{"formula": "α-cristobalite SiO2(101) surface with 4.9 single silanol groups per nm²", "case": "band of the wag of SiH2 bonded to I and O (mixed with the bend of OH bonded to Si; one mode per cell) at the reacting site before the step O-SiH2I* + H2O → O-SiH2(OH)* + HI (earlier: SiH2I2 binds at O-H and loses I as HI), in-plane cell area of 1.6 nm²", "xc": "DFT (PBEsol)", "remark": "such values missed their lab check in r2SCAN+rVV10", "harmonic frequency [1/cm]": 826}
{"formula": "adsorbate-free Si(100) with tilted dimers in a p(2×2) arrangement", "case": "band of the Si-Si stretch of Si bonded to three C and Si (mixed with the motion of the slab's own bonds; one mode per cell) at the reacting site after the step SiMe3Cl → SiMe3* + Cl*, in-plane cell area of 1.2 nm²", "xc": "DFT (PBEsol)", "remark": "the product may have lower forms", "harmonic frequency [1/cm]": 445}